DFT results

crystal  system  functional  remark  Hill bulk modulus [GPa]  Hill shear modulus [GPa]
monoclinic P21/c Hf₀.₅Zr₀.₅O₂ co-doped with Sc (3.12%) and P (3.12%) on the cation sublattice  zero stress, one Hf₁₅Zr₁₅ScPO₆₄ special quasirandom structure (SQS)  r²SCAN+rVV10  not checked against measurements  190  90
polar orthorhombic HfO₂ (space group Pca2_1) with 3.12% of the cations replaced by Y and 3.12% by Ta  zero stress, one Hf₃₀YTaO₆₄ special quasirandom structure (SQS)  HSE  not checked against measurements  216  117
polar o-HfO₂ with 6.25% of the cations replaced by Te  zero stress, one Hf₃₀Te₂O₆₄ special quasirandom structure (SQS)  GGA-PBEsol  not checked against measurements  212  108
polar orthorhombic HfO₂ (space group Pca2_1) with 12.5% of the cations replaced by In and 12.5% by Ta  zero stress, one Hf₂₄In₄Ta₄O₆₄ special quasirandom structure (SQS)  HSE  not checked against measurements  188  106